Computed values

formula	space group	case	method	remark	result
ZrZn₃	P6₃/mmc	-	HSE06 hybrid DFT	-	density of states N(E) averaged over approximately E_F ± 0.4 eV 0.322 states/eV per atom
AlB2-type scandium diboride	-	C_B center, substituted fraction x = 1/16	r2SCAN meta-GGA	-	density of states N(E) averaged over approximately E_F ± 0.4 eV 0.272 states/eV per atom
Sc₃Cu₂Al₇	C2/m	-	DFT-LDA	-	density of states N(E) averaged over approximately E_F ± 0.4 eV 0.428 states/eV per atom
Sc3Pd2Al3Ga	P-6	-	DFT (PBEsol)	-	density of states N(E) averaged over approximately E_F ± 0.4 eV 0.590 states/eV per atom
CaHf4S8	R-3m	neutral Hf vacancy (site 1 of 2), 26-atom cell	r2SCAN meta-GGA	doubtful	density of states N(E) averaged over approximately E_F ± 0.4 eV 0.327 states/eV per atom
Ni₁₀Sn₃	P6₃/m	Sb_Sn center, substituted fraction x = 1/6	MS0	-	density of states N(E) averaged over approximately E_F ± 0.4 eV 1.080 states/eV per atom
Hf₃RhCo₂	P4/mmm	-	DFT (PBEsol)	-	density of states N(E) averaged over approximately E_F ± 0.4 eV 0.949 states/eV per atom; spin polarization near E_F -4.90 %
ZrPdIn5	P4/mmm	Ni substituting for Pd, 1 in 4	r2SCAN meta-GGA	-	density of states N(E) averaged over approximately E_F ± 0.4 eV 0.454 states/eV per atom
Nb₂Ru	P3̄m1	V_Nb (q = 0) center (next to 2 Nb and 6 Ru), 54-atom simulation cell	r2SCAN meta-GGA	-	density of states N(E) averaged over approximately E_F ± 0.4 eV 0.560 states/eV per atom
Ba₃Nb₄O₁₂	Im3̄m	K_Ba center, substituted fraction x = 1/6	r2SCAN meta-GGA	-	density of states N(E) averaged over approximately E_F ± 0.4 eV 0.162 states/eV per atom
Ti₂Mo₂SSe₇	P3m1	-	MS-PBEl	-	density of states N(E) averaged over approximately E_F ± 0.4 eV 0.245 states/eV per atom
Sc₄AgZn₂In	R3̄m	Sn_Zn center, substituted fraction x = 1/8	HSE06 hybrid DFT	-	density of states N(E) averaged over approximately E_F ± 0.4 eV 0.530 states/eV per atom
Sc₅Ge₃	P6₃/mcm	-	WC	-	density of states N(E) averaged over approximately E_F ± 0.4 eV 0.677 states/eV per atom
SrCaPd₂Ag₂	Imm2	-	AM05	-	density of states N(E) averaged over approximately E_F ± 0.4 eV 0.339 states/eV per atom
Li₄Ag₃	I4/mmm	-	WC	-	density of states N(E) averaged over approximately E_F ± 0.4 eV 0.314 states/eV per atom
Sr₃CaAg₄	P4/mmm	V_Sr (q = 0) center (site 2 of 3), 32-atom simulation cell	r2SCAN meta-GGA	-	density of states N(E) averaged over approximately E_F ± 0.4 eV 0.640 states/eV per atom